Benchmark for TaSeS (P-3m1)

Band gap. In the lab it is 0 eV (1T, a metal, no gap). Calculations give 0.00 eV with r2SCAN+rVV10 and 0.00 eV with HSE.